Within DFT (r2SCAN), Sc2NiCu3 [R-3m] is found to have an electric field gradient Vzz at Sc of 0.70 ×10²¹ V/m², an electric field gradient asymmetry η at the scandium nucleus of 0.00, a size of the Sc NMR quadrupolar coupling CQ of 3.71 MHz, a highest Sc NQR frequency of 0.796 MHz, an electric field gradient Vzz at Ni of -1.66 ×10²¹ V/m² and an electric field gradient asymmetry η at the nickel nucleus of 0.00.